{"formula": "NH₂/NH-terminated β-Si₃N₄(101̄0) (4.5 NH₂/nm², 4.5 NH/nm²)", "case": "etch step (*N)3Si(NH2) + HF(g) → (*N)3SiF + NH3(g) (HF replacing NH2), simulation box with 1.32 nm² in-plane area", "xc": "HSE06-D3(BJ)//r2SCAN+rVV10 with a CCSD(T) cluster correction", "remark": "r2SCAN+rVV10 missed its lab check on barriers; a higher saddle may lie on the way; the saddle covers only a later part of the step; the saddle covers only part of the step", "ΔE‡_rev (adsorbed products → TS) [eV]": 1.75}
{"formula": "V_O near the a-HfO₂/a-SiO₂ interface", "case": "5.5 Å into the amorphous HfO2 from interface 1, total charge +2, reaction: H in the O vacancy + H on a nearby anion → the vacancy + H2", "xc": "HSE", "remark": "one path at one site in one model; the products have a lower arrangement; not checked against measurements", "ETS − EFS [eV]": 0.32, "ΔE = E_final − E_initial [eV]": 0.74}
{"formula": "OH-terminated α-quartz SiO₂(0001) (9.7 geminal silanols/nm²)", "case": "etch step (*O)2Si(OH)2 + HI(g) → (*O)2SiI(OH) + H2O(g) (HI replacing OH), periodic surface cell, 1.44 nm² in area", "xc": "ωB97M-V//r2SCAN+rVV10", "remark": "r2SCAN+rVV10 missed its lab check on barriers; a higher saddle may lie on the way; the saddle covers only a later part of the step; the saddle covers only part of the step", "barrier for the reverse step, starting from the adsorbed products [eV]": 0.67}
{"formula": "Si(100) 2×1 with both atoms of every dimer bearing one H", "case": "etch step (*Si)2(*SiH)SiF + HF(g) + NH3(g) → (*Si)2SiF2 + *SiH2 + NH3(g) (HF breaking the Si-Si dimer bond, with NH3 as the proton's relay), periodic surface cell, 1.18 nm² in area", "xc": "ωB97M-V//r2SCAN+rVV10 with a CCSD(T) cluster correction", "remark": "r2SCAN+rVV10 missed its lab check on barriers; a higher saddle may lie on the way; the saddle covers only a later part of the step; the saddle covers only part of the step", "barrier for the reverse step, starting from the adsorbed products [eV]": 1.47}
{"formula": "three-coordinated Si defect (2 × Si, 1 × O neighbors) near the interface of Si(001) with HfO₂", "case": "0.4 Å into the Si from interface 1, the upper (001) face of Si against HfO2, total charge 0, reaction: Si• + HF → Si-F + H", "xc": "LC-ωPBE", "remark": "one path at one site in one model; the released atom ends up bonded, not free; an end point may not be fully relaxed; more than one step, with one saddle converged; not checked against measurements", "ETS − EFS [eV]": 1.23}
{"formula": "Ge(110), with one H on each top Ge atom", "case": "etch step (*Ge)(*GeH)2GeH + H2O(g) → (*GeH)2GeH(OH) + *GeH (H2O breaking the Ge-Ge back bond), 1.36 nm² cell", "xc": "RPBE//r2SCAN+rVV10", "remark": "r2SCAN+rVV10 missed its lab check on barriers; a higher saddle may lie on the way; the saddle covers only a later part of the step; the saddle covers only part of the step", "Ea (reverse) [eV]": 0.68}
{"formula": "Ta(110) whose terrace holds 4.9 Cl atoms per nm²", "case": "etch step *TaCl3 + *Cl → TaCl4(g) (the Ta is an adatom, and takes Cl from the terrace), periodic surface cell, 1.23 nm² in area", "xc": "r2SCAN+rVV10", "remark": "not checked against measurements; a higher saddle may lie on the way; the product is barely a minimum", "barrier for the reverse step, starting from the adsorbed products [eV]": 0.01}
{"formula": "fluorinated (010)-oriented beta-phase Ga₂O₃, fluorine areal density 11.6×10¹⁴ cm⁻²", "case": "ligand transfer F* + HI → I* + HF, which hands I to a top Ga atom (originally bonded to 3 F and 2 O), periodic surface cell, 1.37 nm² in area", "xc": "r2SCAN+rVV10", "remark": "this method missed its lab check on barriers; a higher saddle may lie on the way; the saddle covers only a later part of the step; the saddle covers only part of the step; the saddle may be that of another motion; the surface is metastable, as it has a lower form", "barrier for the reverse step, starting from the adsorbed products [eV]": 0.51}
{"formula": "O vacancy close to the Si(001)/SiO₂ interface", "case": "0.0 Å into the Si from interface 1, total charge 0, reaction: Si-Si + HF → Si-F + H-Si", "xc": "HSE", "remark": "one path at one site in one model; an end point may not be fully relaxed; more than one step, with one saddle converged; the path dips below its end; not checked against measurements", "ETS − EFS [eV]": 1.64}
{"formula": "Si dangling-bond centre with three Si neighbours near the interface of SiO₂ and Si₀.₇₅Ge₀.₂₅(001) strained to Si", "case": "0.8 Å into the Si0.75Ge0.25 from interface 2, total charge 0, reaction: Si• + H2 → Si-H + H", "xc": "r2SCAN+rVV10", "remark": "one path at one site in one model; the released atom ends up bonded, not free; an end point may not be fully relaxed; the path dips below its end; the same calculation in HSE06 missed its lab check", "ETS − EFS [eV]": 0.86, "ΔE = E_final − E_initial [eV]": 0.22}
{"formula": "HfO₂(1̄11) (monoclinic phase, bare surface)", "case": "ligand transfer O* + SOCl2 → O-SOCl* + Cl*, which hands Cl to a top Hf atom (originally bonded to 6 O), periodic surface cell, 1.31 nm² in area", "xc": "HSE06-D3(BJ)//r2SCAN+rVV10", "remark": "not checked against measurements; a higher saddle may lie on the way; the ligand ends on another atom; the saddle covers only a later part of the step; the saddle covers only part of the step", "Eb,rev [eV]": 2.06}
{"formula": "O vacancy close to the Ge(001)/GeO₂ interface", "case": "0.6 Å into the amorphous GeO2 from interface 1, total charge 0, reaction: Ge-Ge + HF → Ge-F + H-Ge", "xc": "HSE", "remark": "one path at one site in one model; the bonds that change differ from those named; may include a change elsewhere in the stack; the products have a lower arrangement; not checked against measurements", "ETS − EFS [eV]": 1.72, "ΔE = E_final − E_initial [eV]": -0.72}
{"formula": "a regular O atom near the interface of amorphous Al2O3 on amorphous InGaZn4O7", "case": "0.2 Å into the amorphous Al2O3 from interface 1, total charge +1, reaction: O-H → H on another O, sought towards the channel's middle", "xc": "r²SCAN", "remark": "one path at one site in one model; not checked against measurements", "ETS − EFS [eV]": 1.24}
{"formula": "intact In–O bond near the amorphous Al₂O₃/amorphous InGaZnO₄ interface", "case": "3.3 Å into the amorphous InGaZnO4 from interface 2, total charge 0, reaction: In-O + H2 → In-H + H-O", "xc": "r²SCAN", "remark": "one path at one site in one model; may include a change elsewhere in the stack; the products have a lower arrangement; not checked against measurements", "ETS − EFS [eV]": 0.21, "ΔE = E_final − E_initial [eV]": 0.80}
{"formula": "V_O near the a-Al₂O₃/a-InGa₃Zn₂O₈ interface", "case": "1.7 Å into the amorphous InGa3Zn2O8 from interface 2, total charge +2, reaction: H in the O vacancy + H on a nearby anion → the vacancy + H2", "xc": "HSE", "remark": "one path at one site in one model; an end point may not be fully relaxed; may include a change elsewhere in the stack; not checked against measurements", "ETS − EFS [eV]": 0.80}
{"formula": "unterminated a-InGaZnO₄ slab", "case": "etch step COF2(g) → COF (on 1 Ga and 1 O) + F (on 2 Zn) (COF2 breaking its C-F bond), simulation box with 1.16 nm² in-plane area", "xc": "RPBE//r2SCAN+rVV10", "remark": "not checked against measurements; a higher saddle may lie on the way; one patch of a glass that a learned potential made; the path starts from an adduct; the saddle covers only a later part of the step; the saddle covers only part of the step", "Ea (reverse) [eV]": 1.08}
{"formula": "threefold-coordinated Ga atom with one dangling bond and three N neighbours, near the interface between Si₃N₄ and GaN(11̄00)", "case": "0.7 Å into the GaN from interface 1, total charge 0, reaction: Ga• + H2 → Ga-H + H", "xc": "r2SCAN+rVV10", "remark": "one path at one site in one model; the end was held apart, and is no minimum; a doubtful saddle; no saddle lies above both ends; not checked against measurements", "ETS − EFS [eV]": 0.00}
{"formula": "Si0.5Ge0.5(100)-(2×1), with one F on each dimer atom", "case": "etch step F(g) → F (on the site's own Si), with the surface's Ge-Si (the named bond) parted (the first reaction of F• near the Si-Ge dimer bond of (*Ge)2(*GeF)SiF), at a site where one Si atom starts bonded to F at 1.59, Ge at 2.38, Ge at 2.39, Ge at 2.46 Å, 1.22 nm² cell", "xc": "rev-vdW-DF2//r2SCAN+rVV10", "remark": "r2SCAN+rVV10 missed its lab check on barriers; a barrierless path may exist; a lower path may exist; another bond may react more easily; its electronic state is in doubt; one random arrangement of the alloy; semilocal DFT tends to lower or remove radicals' barriers; the etchant has already bound at the start; the saddle covers only part of the step; the saddle may be that of another motion", "Eb,rev [eV]": 1.53}
{"formula": "Si3≡C• dangling bond near the Al₂O₃/4H-SiC(0001) interface", "case": "0.9 Å into the 4H-SiC from interface 2, the C face, (000-1), of 4H-SiC against Al2O3, total charge 0, reaction: C• + H2 → C-H + H", "xc": "r²SCAN", "remark": "one path at one site in one model; the released atom ends up bonded, not free; the products have a lower arrangement; the same calculation in HSE06 missed its lab check", "ETS − EFS [eV]": 0.29}